Simulation summary

Compound; Space group; Functional; Result
YCu3GaTc3O12; R-3; r²SCAN+U; "gain of a non-collinear order over the lowest collinear one 10.2 meV per magnetic atom; gain of a non-collinear order with the crystal held 7.3 meV per magnetic atom; gain of a non-coplanar order over the lowest flat or collinear one 0.0 meV per magnetic atom; gain of the lowest order found, collinear or not, over the try's own 10.2 meV per magnetic atom; angle between the nearest spins that lie on no one line 130 °; net moment per magnetic atom with spins free to turn 0.45 μB"
Cr3Ta7O19; Pm; DFT-r2SCAN; "gain of a non-collinear order over the lowest collinear one 0.0 meV per magnetic atom; gain of a non-collinear order with the crystal held 0.0 meV per magnetic atom; gain of a non-coplanar order over the lowest flat or collinear one 0.0 meV per magnetic atom; gain of the lowest order found, collinear or not, over the try's own 0.0 meV per magnetic atom; net moment per magnetic atom with spins free to turn 0.00 μB; magnetisation with spins free to turn 0.00 T"
MnRh2O5H; P63/mmc; DFT-r2SCAN; "gain of a non-collinear order over the lowest collinear one 19.5 meV per magnetic atom; gain of a non-collinear order with the crystal held 23.6 meV per magnetic atom; gain of a non-coplanar order over the lowest flat or collinear one 0.0 meV per magnetic atom; gain of the lowest order found, collinear or not, over the try's own 19.5 meV per magnetic atom; angle between the nearest spins that lie on no one line 120 °; net moment per magnetic atom with spins free to turn 0.00 μB"
MnNi4Be2Ga; P4/mmm; DFT (LDA); "gain of a non-collinear order over the lowest collinear one 0.0 meV per magnetic atom; gain of a non-collinear order with the crystal held 0.0 meV per magnetic atom; gain of a non-coplanar order over the lowest flat or collinear one 0.0 meV per magnetic atom; gain of the lowest order found, collinear or not, over the try's own 0.0 meV per magnetic atom; net moment per magnetic atom with spins free to turn 0.00 μB; magnetisation with spins free to turn 0.00 T"
MgFeCuAs2; P3m1; DFT-r2SCAN; "gain of a non-collinear order over the lowest collinear one 9.1 meV per magnetic atom; gain of a non-collinear order with the crystal held 17.9 meV per magnetic atom; gain of a non-coplanar order over the lowest flat or collinear one 0.0 meV per magnetic atom; gain of the lowest order found, collinear or not, over the try's own 9.1 meV per magnetic atom; angle between the nearest spins that lie on no one line 120 °; net moment per magnetic atom with spins free to turn 0.00 μB"
Mn3Ir9B4; R3m; DFT-r2SCAN; "gain of a non-collinear order over the lowest collinear one 20.6 meV per magnetic atom; gain of a non-collinear order with the crystal held 21.7 meV per magnetic atom; gain of a non-coplanar order over the lowest flat or collinear one 0.0 meV per magnetic atom; gain of the lowest order found, collinear or not, over the try's own 20.6 meV per magnetic atom; angle between the nearest spins that lie on no one line 120 °; net moment per magnetic atom with spins free to turn 0.00 μB"
Ni2GeO4 (nickel orthogermanate); Fd-3m; r²SCAN+U; "gain of a non-collinear order over the lowest collinear one 0.6 meV per magnetic atom; gain of a non-collinear order with the crystal held 0.6 meV per magnetic atom; gain of a non-coplanar order over the lowest flat or collinear one 0.0 meV per magnetic atom; gain of the lowest order found, collinear or not, over the try's own 1.2 meV per magnetic atom; angle between the nearest spins that lie on no one line 45 °; net moment per magnetic atom with spins free to turn 0.00 μB"
Mn2ZnAl; P4/mmm; DFT-r2SCAN; "gain of a non-collinear order over the lowest collinear one 19.5 meV per magnetic atom; gain of a non-collinear order with the crystal held 19.5 meV per magnetic atom; gain of a non-coplanar order over the lowest flat or collinear one 19.5 meV per magnetic atom; gain of the lowest order found, collinear or not, over the try's own 19.5 meV per magnetic atom; angle between the nearest spins that lie on no one line 64 °; net moment per magnetic atom with spins free to turn 0.00 μB"
TaMn2Fe6; I41/amd; DFT-r2SCAN; "gain of a non-collinear order over the lowest collinear one 0.0 meV per magnetic atom; gain of a non-collinear order with the crystal held 0.0 meV per magnetic atom; gain of a non-coplanar order over the lowest flat or collinear one 0.0 meV per magnetic atom; gain of the lowest order found, collinear or not, over the try's own 0.0 meV per magnetic atom; net moment per magnetic atom with spins free to turn 2.43 μB; magnetisation with spins free to turn 1.97 T"